Simulation summary

Hg2SeS (space group P21/m); rev-vdW-DF2 (remark: doubtful: the cell and its end members may not have kept one structure); mixing energy relative to HgS and HgSe in the Pnma structure 3.872 meV/atom